Computed values

compound, symmetry, case, theory, remark, result, measured
BaSr2Ga2Si2, Immm, -, PET-OMat-S (machine-learned potential), -, lowest Γ-point phonon frequency excluding acoustic modes (imaginary reported as negative) 69.09 cm-1, -
Zn6Hg4SeSTe8, "Cm, no. 8", -, PET-MAD-S 1.6 (machine-learned potential), -, "speed of sound (shear waves, polycrystal) 1.698 km/s; θD^el 182.9 K", -
β-RbCO2, -, "neutral vacant O site (site 1 of 2), 32-atom cell, from the pure elements", r²SCAN, -, formation energy 5.25 eV, -
BC8 silicon, -, -, HSE12, -, calculated maximum bandgap in the neighbourhood of the Fermi energy 0.284 eV; calculated energy separation between the highest filled and lowest empty states 0.284 eV, "band gap 0.03 eV (BC8, direct)"
GaFeMn2, "Fm-3m, no. 225", "(110) facet, 4.1 Å film", LDA, -, work function Φ 4.46 eV, -
RbCsTe3, "Cc, no. 9", "substitutional As impurity at the Te site (5-fold site), 1 in 18", AK13, -, total spin magnetic moment of the cell 1 Bohr magnetons; highest spin magnetic moment among all atomic sites 0.322 Bohr magnetons, -
Nb2Pt, -, "(101) film, about 12 Å thick, with V for the outermost Nb", GGA-PBEsol, -, work function Φ 4.41 eV, -
Ga4Au2AgCuO8, "C2/m, no. 12", -, HSE, -, calculated electronic band gap 1.60 eV, -
MgSc2Ge2, P4/mbm, -, PET-OMat-S (machine-learned potential), -, bulk modulus 83 GPa, -
magnesium orthovanadate (Mg3V2O8), "Cmce, no. 64", "substitutional Co impurity at the vanadium site, 1 in 4", HSE, -, unit-cell parameter a 6.039 angstrom; lattice parameter b 11.38 angstrom; lattice parameter c 8.262 angstrom; average distance from the dopant site to its 4 nearest neighbors 1.683 angstrom; change in cell volume per atom -0.754 %, -
LuY2La2P5, "C2/m, no. 12", -, SCAN, -, electronic density of states near the Fermi level (within about 0.4 eV) 0.088 states/eV per atom, -
Hg4Cd3STe6, "Cm, no. 8", -, HSE, -, unit-cell parameter a 15.18 angstrom; lattice parameter b 4.583 angstrom; lattice parameter c 13.68 angstrom; density 6.795 g/cm3; average distance from each atom to its closest neighbor 2.762 angstrom; β (conventional cell) 95.65 °, -
NbTiGe, "P-62m, no. 189", "(10-10) facet, 17.8 Å film", HSE, doubtful: it includes the strain energy of another functional's geometry, surface energy σ 2.42 J m-2, -
CaSr3Ba2O6, "C2, no. 5", -, GGA-PBEsol, -, formation energy -2.76 eV/atom, -
Al2Rb2As2O, "P-1, no. 2", -, SevenNet-0+D3(BJ) (machine-learned potential), -, average volume per atom 24.2 A^3/atom, -
Zn8Pd, "I4/mmm, no. 139", -, r2SCAN+SOC, -, calculated electronic band gap 0.00 eV, -